ligand redistribution Si(CH$_{2}$CH$_{3}$)$_{2}$(CH$_{3}$)$_{2}$(g) + Zn(C$_{2}$H$_{5}$)$_{2}$(g) → Si(CH$_{2}$CH$_{3}$)$_{3}$(CH$_{3}$)(g) + Zn(C$_{2}$H$_{5}$)(CH$_{3}$)(g) by transition-state theory with Eckart tunneling on PBE0-D3(BJ)//ωB97X-D3(BJ) (remark: not checked against measurements) -> log₁₀ of the second-order rate constant (cm³ molecule⁻¹ s⁻¹) in the infinite-pressure limit at 100 °C -46.4, log₁₀ of the second-order rate constant (cm³ molecule⁻¹ s⁻¹) in the infinite-pressure limit at 200 °C -40.2, log₁₀ of the second-order rate constant (cm³ molecule⁻¹ s⁻¹) in the infinite-pressure limit at 300 °C -36.1, log₁₀ of the second-order rate constant (cm³ molecule⁻¹ s⁻¹) in the infinite-pressure limit at 400 °C -33.1